First-principles data

r2SCAN+rVV10 predicts that a top Ge atom (originally bonded to 5 O) carrying 3 hfac (the surface has 3 H on its O atoms) on clean GeO2(110) (rutile) (1.43 nm² slab cell) (remark: a state may be metastable; crowded by its periodic images; sensitive to the slab's thickness) has a Bader net atomic charge (NAC) of Ge of 2.61 e, a summed ligand Bader charge of -1.97 e, an outward shift of the Ge atom of 3.26 angstrom, a minimum Ge-surface bond length of 1.79 angstrom and a remaining back-bond count of the Ge atom to the surface of 1.